With DFT (r2SCAN), we obtain for interstitial O in IGZO in P2/m, #10 (Ga and Zn arranged in rows, +1 charge state, slightly distorted from Cs to C1 symmetry) a bond length O-O (at the defect) of 1.343 Å and a net spin moment of 1 μB. With hybrid DFT (HSE06), we obtain for one added water molecule (whole or as two hydroxyls) in amorphous In-Ga-Zn oxide (In:Ga:Zn = 2:1:2) (remark: a learned potential made the glass; not checked against measurements, and a related check on crystals missed) a standard deviation over sites beside voids of the energy as two hydroxyls less that as the whole molecule of 0.26 eV. With transition-state theory on r2SCAN+rVV10 (no better than guessing on published processes), we obtain for the initial uptake of tricarbonyl(trimethylenemethane)ruthenium after the inhibitor aniline (100 Pa; a full layer wherever it stays) on bare Ru(0001) versus dried amorphous SiO2, with strained, exposed Si and 1.4 free OH per nm² (precursor at 10 Pa) (remark: this method missed its lab check on sticking probabilities; first steps on ideal surfaces, not a film's selectivity; one patch of a glass that a learned potential made; the limits are for a further step that takes 1 s or no time; the slab has a lower form; this approach missed its lab check on selectivity; uptake on Ru(0001) may be too high; uptake on dried SiO2 may be too high) a lower limit of log10 of the uptake rate on Ru(0001) over that on dried SiO2 (250 °C) of 10.5, a lower limit of log10 of the uptake rate on Ru(0001) over that on dried SiO2 (350 °C) of 7.2, a upper limit of log10 of the uptake rate on Ru(0001) over that on dried SiO2 (250 °C) of 12.9 and a upper limit of log10 of the uptake rate on Ru(0001) over that on dried SiO2 (350 °C) of 11.8. Calculations on an isolated Ti⁰–Re⁰ atom pair (unrestricted formalism, lowest electronic state obtained) with scalar-relativistic ωB97M-V (remark: unlike r2SCAN's) yield a net number of unpaired spins (0.35 Å apart) of 1. Calculations on an H atom (of a hydroxyl; nearest O at 1.016 and 1.55 Å; its O has Ga at 1.98 Å (which has 4 O), Zn at 2.26 Å (5 O), In at 2.28 Å (6 O)) at interstitial H (charge +1; as a hydroxyl; nearest metals Ga at 2.3 Å, Zn at 2.5 Å, In at 2.7 Å, Ga at 2.7 Å and Zn at 2.8 Å) in amorphous indium gallium zinc oxide with an atomic ratio of In:Ga:Zn = 2:1:1 with HSE06 on r2SCAN geometries (remark: such values missed their lab check, which had only other elements; a learned potential made the glass) yield a quadrupole coupling C_Q of ²H of 0.157 MHz and a field-gradient asymmetry η of 0.11. With r2SCAN+rVV10//rev-vdW-DF2, we obtain for the surface reaction CCC(CH3)CO(ads) + O(ads) → CCC(CH2)CO(ads) + OH(ads) on Ru(10-15) (remark: the same calculation in rev-vdW-DF2 missed its lab check) an activation barrier from the separately adsorbed reactants of 1.42 eV. With hybrid DFT (HSE06), we obtain for a N atom occupying an O lattice site neighboring a N atom occupying an O lattice site in bixbyite indium oxide in Ia-3, #206 (charge +1, spin 1/2, about C2 symmetry, nucleus: O with 4 In at 2.11 to 2.24 Å, 2.92 Å from the atom with the most spin, mean of 2 alike) (remark: rough, as it's sensitive to the k-mesh) a principal ¹⁷O hyperfine value (smallest in size) of -0.39 MHz, a principal ¹⁷O hyperfine value (middle in size) of 3.04 MHz, a principal ¹⁷O hyperfine value (largest in size) of 3.59 MHz and a core-polarization part of the isotropic ¹⁷O hyperfine coupling of 0.92 MHz. Calculations on one NH3 molecule in porous low-k organosilicate glass (SiCOH) with two methyl groups per three Si atoms (simulated as Si27C18O45H54) (most stable location in one simulation box, center-to-nearest-atom distance in undisturbed glass: 2.47 Å, shortest contact: H···O 2.39 Å) with r2SCAN+rVV10 (remark: not checked against measurements; the glass is a bond-switching model) yield a solution energy (from the free gas, negative if bound) of -0.38 eV and a zero-point correction to the solution energy of 0.05 eV. Calculations on the reaction Mo(CO)6 → Mo(CO)5* + CO* at a full inhibitor layer of CF3COOH (bound by CF3COOH → C2OF3* + O* + ½ H2; 3.9 per nm²) on bare molybdenum(110) (A = 1.54 nm² per cell) with r2SCAN+rVV10 (remark: not checked against measurements; from a constrained structure, not a true saddle) yield a transition-state energy (relative to the separated reactants) of 0.63 eV, an activation barrier (from the adsorbed state) of 1.28 eV and a shift of the transition-state energy by the inhibitor (inhibited less uninhibited surface, each at its best site) of 5.94 eV. Calculations on a cluster of 5 Cu atoms on a MoS2 monolayer (best structure from the search, no reaction with the substrate) with DFT (PBEsol) (remark: the same calculation in r2SCAN+rVV10 missed its lab check) yield a binding energy per atom against isolated adatoms (positive if bound) of 0.72 eV, an energy to detach one atom as an isolated adatom of 1.14 eV, an energy per atom relative to the bulk metal of 1.56 eV, a binding energy per atom against free atoms (positive if bound) of 2.52 eV and an energy to split into adsorbed clusters of 3 and 2 atoms of 1.63 eV. Calculations on SrTiO3 (perovskite, 4 f.u. cell, 1 La in place of Sr, 1 Al in place of Ti) (lowest arrangement found, (001) film clamped to the lattice of SrVO3, space group P2, pseudocubic axes a ≤ b, single domain at 0 K and fixed strain) with r2SCAN+rVV10 with PBEsol's Born charges and ε∞ (remark: this method missed its lab check; for one orientation of the dopants; omits the quantum motion that keeps real SrTiO3 non-polar) yield a permittivity between fields of ±1 MV/cm (normal to the film) of 68.5, a polarization induced by 1 MV/cm (normal to the film, in the stiffer sense) of 5.95 μC/cm² and an energy density stored at 1 MV/cm (normal to the film, in the stiffer sense) of 2.90 J/cm³. Calculations on the band of the rock of CH3 bonded to C (the 2nd highest in wavenumber of 3 such; 3 modes per cell) at the reacting site after the step O-H* + Hf(NEtMe)4 → O-Hf(NEtMe)3* + HNEtMe on germanium (100)-(2×1) surface with one OH group and one hydrogen atom per dimer and the groups lined up on one side of the row (in-plane cell area of 1.3 nm²) with DFT (PBEsol) (remark: not checked against measurements; the product may have lower forms; rough, from few k-points) yield an infrared intensity (per cell, summed over both in-plane directions) of 170 km/mol. Calculations on the reaction Ta(NMe2)5 → Ta(NMe2)4* + NMe2* (Ta(NMe2)5 = pentakis(dimethylamido)tantalum) at a full inhibitor layer of acetylacetone (enol) (bound by Hacac → C5H7O2* + ½ H2; 2.7 per nm²) on bare Cu(111) (1.48 nm² cell) with rev-vdW-DF2//r2SCAN+rVV10 (remark: not checked against measurements; an unconfirmed saddle; the inhibitors move aside, over an unknown barrier) yield a transition-state energy (relative to the separated reactants) of 1.73 eV, an activation barrier (from the adsorbed state) of 2.31 eV and a shift of the transition-state energy by the inhibitor (inhibited less uninhibited surface, each at its best site) of 1.37 eV. Calculations on the aqueous cleavage of the Si-O bond of SiH-O at a corner of the cage Si4O6, whose other corners bear H (a cluster model of hydrogen silsesquioxane) by water (helped by H3PO4) (3 further explicit waters, etchant at 1 mol/L, associative path) with ωB97M-V/SMD//B3LYP-D4 (remark: this method missed its lab check; the change with temperature is unreliable; a lower path may exist) yield a Gibbs energy barrier at 80 °C (largest rise from the reactants or any minimum reached first) of 66.2 kJ/mol, a log10 of the Eyring rate per bond in s⁻¹ (80 °C, 1 mol/L of etchant) of 3.1, a Gibbs energy barrier at 160 °C (largest rise from the reactants or any minimum reached first) of 82.0 kJ/mol and a log10 of the Eyring rate per bond in s⁻¹ (160 °C, 1 mol/L of etchant) of 3.1. Calculations on the band of the torsion of OH bonded to Hf (3 modes per cell) on hydroxylated m-HfO2(-111) (2.3 terminal OH and 2.3 μ-OH per nm²) (in-plane cell area of 1.3 nm²) with r2SCAN+rVV10 (remark: such values missed their lab check in r2SCAN+rVV10) yield a harmonic wavenumber (intensity-weighted mean) of 533 cm-1 and a harmonic wavenumber with D in place of H of 402 cm-1. Calculations on gaseous SiMe2Cl (name: chlorodimethylsilicon) with ωB97M-V//ωB97X-D3(BJ) yield a change in the cation's energy on relaxing from the neutral's geometry of -1.13 eV and a change in the anion's energy on relaxing from the neutral's geometry of -0.75 eV.